## gas-phase reaction C6H5NH2 + cyclo[OSiH2OSiH2OSiH2] → C6H5NHSiH2OSiH2OSiH2OH, second reactant: a molecular model of a siloxane ring of three Si; surface modeled: silica
transition-state theory with Eckart tunneling on r²SCAN-D4//ωB97X-D3(BJ) results
remark: not checked against measurements
log10 rate constant (cm3 molecule-1 s-1, 100 °C, high-P limit): -31.3
log10 rate constant (cm3 molecule-1 s-1, 200 °C, high-P limit): -27.9
log10 rate constant (cm3 molecule-1 s-1, 300 °C, high-P limit): -25.7
log10 rate constant (cm3 molecule-1 s-1, 400 °C, high-P limit): -24.1

## protonolysis reaction SiCl$_4$(g) + HI(g) → SiCl$_3$I(g) + HCl(g)
transition-state theory with Eckart tunneling on CCSD(T)//ωB97X-D3(BJ) results
remark: the same calculation in ωB97M-V missed its lab check on rates; its basis overbinds saddles with such heavy atoms, so the barrier is probably too low
log10 rate constant (cm3 molecule-1 s-1, 100 °C, high-P limit): -39.3
log10 rate constant (cm3 molecule-1 s-1, 200 °C, high-P limit): -33.6
log10 rate constant (cm3 molecule-1 s-1, 300 °C, high-P limit): -29.9
log10 rate constant (cm3 molecule-1 s-1, 400 °C, high-P limit): -27.3

## gas-phase reaction Ru(C2H5)Cp(CO) + cyclo[NHSiH2NHSiH2] → RuH(cyclo[NSiH2NHSiH2])(C2H5)Cp(CO), second reactant: a molecular model of a silazane ring of two Si; surface modeled: silicon nitride
transition-state theory with Eckart tunneling on ωB97M-V//ωB97X-D3(BJ) results
remark: not checked against measurements; a structure keeps a stray imaginary mode
log10 rate constant (cm3 molecule-1 s-1, 100 °C, high-P limit): -26.3
log10 rate constant (cm3 molecule-1 s-1, 200 °C, high-P limit): -24.0
log10 rate constant (cm3 molecule-1 s-1, 300 °C, high-P limit): -22.5
log10 rate constant (cm3 molecule-1 s-1, 400 °C, high-P limit): -21.4

## gas-phase ligand exchange Mo(CH2CHCH2)Cp(CO)2 + AlCl3 → Mo(CH2CHCH2)Cl(CO)2 + AlCpCl2
transition-state theory with Eckart tunneling on r²SCAN-D4//ωB97X-D3(BJ) results
remark: not checked against measurements; in ωB97M-V at 300 °C it's limited by the products' separation, so only an upper bound
log10 rate constant (cm3 molecule-1 s-1, 100 °C, high-P limit): -28.9
log10 rate constant (cm3 molecule-1 s-1, 200 °C, high-P limit): -24.3
log10 rate constant (cm3 molecule-1 s-1, 300 °C, high-P limit): -21.4
log10 rate constant (cm3 molecule-1 s-1, 400 °C, high-P limit): -19.3